First-principles data

compound & symmetry & system & theory & result \\
\hline
CuFeO3 & R-3 & gap: HSE06, wavelength: 589, thickness: 500 & r²SCAN+U with independent particles and HSE06's gap & spread of the onset of absorption between polarisations 0.03 eV; absorption coefficient at 589 nm 26.77 per μm; limiting solar efficiency of a film 500 nm thick 25.1 %; electronic permittivity by independent particles 9.92 \\
orthorhombic Cu$_{2}$SnTe$_{3}$ & Imm2 & - & r²SCAN, harmonic & root-mean-square displacement of Sn along one axis at 298 K by r2SCAN 0.1112 Å \\
orthorhombic Cu$_{2}$MgSiSeS$_{3}$ & Pmn2$_{1}$ & (010) facet & r²SCAN+rVV10 & ionization energy 5.1 eV \\
monoclinic Ti$_{3}$GeO$_{8}$ & P2/m & - & HSEsol & magnetic moment 0.0 μB per atom \\
orthorhombic Hf$_{2}$O & Pnnm & - & the Boltzmann equation for a metal (r²SCAN, scaled by Ziman's formula, with PBEsol's spin-orbit correction) & phonon-limited resistivity at 77 K by Ziman's formula in r2SCAN, with any correction for spin-orbit coupling 4.11 μΩ cm \\
rhombohedral Ge$_{2}$Se$_{3}$ & R$\bar{3}$m & - & r²SCAN+rVV10 & volume 22 Å³ per atom \\
orthorhombic ScCrOS$_{2}$ & Pnma & - & HSE06 & calculated band gap 2.4 eV \\
RuSi2 & Cmce & - & r2SCAN & lattice thermal conductivity along a at 300 K by the Boltzmann equation in r2SCAN 21.38 W/(m K); lattice thermal conductivity along b at 300 K by the Boltzmann equation in r2SCAN 19.62 W/(m K); lattice thermal conductivity along c at 300 K by the Boltzmann equation in r2SCAN 18.79 W/(m K); free path beyond which half of the heat is carried at 300 K by the Boltzmann equation in r2SCAN 65.1 nm; mean lattice thermal conductivity with one isotope of each element at 300 K by the Boltzmann equation in r2SCAN 21.02 W/(m K); share of the heat-carrying phonons' scattering that is by four-phonon collisions at 300 K by the Boltzmann equation in r2SCAN 1.7 % \\
Mg4ZnIn3 & P4/mmm & - & r²SCAN+rVV10 & bulk modulus 51 GPa \\
tetragonal Sc$_{4}$In$_{2}$O & I4/mmm & - & r2SCAN & free path beyond which half of the heat is carried at 300 K by the Boltzmann equation in r2SCAN 44.5 nm; share of the heat-carrying phonons' scattering that is by four-phonon collisions at 300 K by the Boltzmann equation in r2SCAN 8.9 % \\
orthorhombic TlSn$_{2}$Se$_{3}$ & Immm & (103) facet & r²SCAN+rVV10 & surface energy 0.3 J/m² \\
wurtz-stannite Ag$_{2}$CdSnS$_{4}$ & - & - & AMSET without the carriers' screening of phonons (r²SCAN's bands fitted to HSE06's, with spin-orbit coupling) & mobility of electrons at 600 K by AMSET 99 cm²/(V s); peak power factor with electrons at 600 K by AMSET 4.1 μW/(cm K²); Seebeck coefficient with 10¹⁹ electrons per cm³ at 600 K by AMSET -181 μV/K; peak figure of merit with electrons at 600 K for an assumed lattice 0.21; mobility of electrons at 600 K by AMSET along the second-best axis 98 cm²/(V s); rate at which polar phonons scatter electrons in the pure crystal at 600 K 83.4 per ps \\
monoclinic Nd$_{5}$Mg$_{2}$ & C2/c & - & r2SCAN & density 5.70 g/cm³; energy above competing phases 38 meV/atom; states at Fermi level 1.16 per eV per atom \\
Zn2Sn2Sb3P & C2 & (001) surface & r²SCAN+rVV10 & surface energy 0.7 J/m² \\
rhombohedral Ca$_{3}$Al$_{2}$O$_{6}$ & R$\bar{3}$ & - & r²SCAN, from the elastic constants & longitudinal sound speed of a polycrystal 7.90 km/s; shear sound speed of a polycrystal 4.30 km/s; Debye temperature from the elastic constants 598 K \\
trigonal Sr$_{9}$Bi$_{3}$N$_{2}$ & P$\bar{3}$m1 & - & r²SCAN+rVV10 & width of the hyperbolic range of photon energy 0.00 eV; chroma C* 15; lightness L* 58.6; redness a* -7; yellowness b* -13; least plasma energy over polarisations 2.02 eV \\